According to r2SCAN+rVV10 with HSE06 band edges, the 1L-PdSe2/In (101) interface (remark: this method failed a lab check: a barrier's change between two contacts, against spectra) has an n-SBH of 0.554 eV and a p-SBH of 1.69 eV.

At the r2SCAN+rVV10 with HSE06 band edges level, P4/nmm ZrS(001) on P63mc GaN(10-10) (remark: this method failed a lab check: a barrier's change between two metals on one substrate) shows an n-SBH of 0.839 eV and a p-SBH of 2.36 eV.

At the r2SCAN+rVV10 with HSE06 band edges level, a film of CuAlSe2 (110) on CdTe (110) shows a valence band offset (CuAlSe2 relative to CdTe) of -0.0105 eV and a conduction band offset (CuAlSe2 relative to CdTe) of 1.01 eV.

According to r2SCAN+rVV10, WTe3O12 [P-1] has a net spin moment of 0.0 μB/atom.

At the r2SCAN+rVV10 level, RbCl (100) deposited on PbTe (100) shows a work of separation (WoS) of 0.352 J/m2, a shortest nearest-neighbour distance across the interface of 3.43 Å and an interface dipole barrier of -0.913 eV.

At the r2SCAN+rVV10 level, Cu (100) deposited on Hf (10-10) shows a work of separation (WoS) of 3.68 J/m2, a shortest nearest-neighbour distance across the interface of 2.54 Å and a contact potential difference V_CPD of 0.671 eV.

According to r2SCAN+rVV10 with HSE06 band edges, a film of Cr (110) on SiO2 (001) (α-cristobalite structure) has an n-SBH of 3.08 eV. When Cr on SiO2 (amorphous) is measured, the Schottky barrier for electrons is 3.27 eV (film, 298 K, photoemission).

At the a dielectric-dependent hybrid + spin-orbit coupling level, β-Al0.5Ga1.5O3/β-AlGaO3 on β-Ga2O3(001) (remark: this method failed a lab check: barrier for holes) shows a valence band offset (β-Al0.5Ga1.5O3 relative to β-AlGaO3) of 0.159 eV.

At the r2SCAN+rVV10 level, AlAs (110) deposited on PdSe2 (001) shows a work of separation (WoS) of 0.410 J/m2, a shortest nearest-neighbour distance across the interface of 2.61 Å and an interface dipole barrier of 0.331 eV.

At the r2SCAN+rVV10 with HSE06 band edges level, a film of HfS2 (0001) on AgAlS2 (101), fit 2 shows a valence band offset (HfS2 relative to AgAlS2) of -0.793 eV and a conduction band offset (HfS2 relative to AgAlS2) of -2.14 eV.

At the r2SCAN+rVV10 with HSE06 band edges level, P-3m1 MgCl2(0001) on R-3m RbPrSe2(10-14) (remark: 4f levels left out) shows a valence band offset (MgCl2 relative to RbPrSe2) of -4.19 eV and a conduction band offset (MgCl2 relative to RbPrSe2) of 0.299 eV.

At the r2SCAN+rVV10 with HSE06 band edges level, AuSn (10-11)/NaI (100) (remark: this method failed a lab check: a barrier's change between two metals on one substrate) shows an n-SBH of 2.36 eV and a p-SBH of 2.11 eV.

According to HSE06 + spin-orbit coupling, the SiGe (Ge fraction 0.90625)/ZnSTe (Te fraction 0.5625) heterojunction, pseudomorphic on GaAs(110) (remark: this method failed a lab check: barrier for electrons) has a conduction band offset (ZnS0.4375Te0.5625 relative to Si0.09375Ge0.90625) of 0.372 eV.

At the r2SCAN+rVV10 level, hexagonal CdS (10-10) deposited on Pb3O4 (110) shows a work of separation (WoS) of 0.379 J/m2, a shortest nearest-neighbour distance across the interface of 2.23 Å and an interface dipole barrier of 0.703 eV.

According to r2SCAN+rVV10 with HSE06 band edges, a film of AgBr (100) on Ba3In2O6 (001) has a valence band offset (AgBr relative to Ba3In2O6) of 1.19 eV and a conduction band offset (AgBr relative to Ba3In2O6) of 1.02 eV.

According to r2SCAN+rVV10 with HSE06 band edges, a film of SrGd2O4 (001) on SnO2 (110) (remark: 4f levels left out) has a valence band offset (SrGd2O4 relative to SnO2) of 1.79 eV and a conduction band offset (SrGd2O4 relative to SnO2) of 4.03 eV.